First-principles data

HSE06 hybrid DFT predicts that Zn2SiO4 [I-42d] has a theoretical least direct gap of 4.76 eV, a density of 4.63 g/cm³ and an energy above competing phases of 26 meV/atom. Experimentally, Zn2SiO4 (willemite, R-3) has a band gap of 5.4 eV and a density of 4 g/cm³.
r2SCAN meta-GGA gives Na2Si2O5 [Pbam] a bulk modulus of 50 GPa.
r2SCAN meta-GGA predicts that orthorhombic CaPdO3 [Pnma, no. 62] has a net moment of 0.00 μB per atom.
r2SCAN meta-GGA predicts that Ni2Cu10AgAu11 [P4/mmm] has an energy of formation of -0.02 eV per atom.